[r2SCAN] a-InGaZnO₄, O atom (bonded to 2 In, 1 Ga and 1 Zn; 3.77 Å from the defect) at an O vacancy (charge +2; the missing O was bonded to 2 In, 1 Ga and 1 Zn; nearest metals In at 2.3 Å, Zn at 2.4 Å, In at 2.5 Å, Ga at 2.8 Å and Zn at 3.3 Å) (remark: such values missed their lab check; a learned potential made the glass): ¹⁷O quadrupolar coupling constant C_Q = 1.49 MHz, EFG asymmetry parameter η = 0.37
[HSE06 on r2SCAN geometries] non-crystalline In-Ga oxide of metal composition In:Ga = 1:1, O atom (bonded to 2 In and 1 Ga; 2.74 Å from the defect) at interstitial H (charge -1; as H on metal; nearest metals Ga at 1.6 Å, Ga at 2.5 Å, Ga at 2.5 Å, In at 2.9 Å and Ga at 3.2 Å) (remark: such values missed their lab check; a learned potential made the glass; usually not the lowest form at this charge): ¹⁷O quadrupolar coupling constant C_Q = 5.00 MHz
[HSE06 on r2SCAN geometries] amorphous InGaZnO_x (In/Ga/Zn molar ratio 4/2/3), O atom (bonded to 3 In and 1 Zn at 1.96 to 2.22 Å), quenched, defect-free, sample ID 6 (remark: such values missed their lab check; a learned potential made the glass): ¹⁷O quadrupolar coupling constant C_Q = 2.29 MHz
[LAK on r2SCAN geometries] non-crystalline In-Zn oxide of metal composition In:Zn = 1:1, O atom (bonded to 3 In; to 4 In without the defect; 3.60 Å from the defect) at interstitial H (charge -1; as a hydroxyl; nearest metals In at 2.7 Å, In at 2.7 Å, In at 2.9 Å, In at 3.1 Å and Zn at 3.1 Å) (remark: such values missed their lab check; a learned potential made the glass; it may ionize in a larger cell; metals trap two of the electrons, and in HSE06 such forms are almost never as stable as charge +1; includes a lasting rearrangement of the glass; the sign means little, as η is near 1): ¹⁷O quadrupolar coupling constant C_Q = -4.36 MHz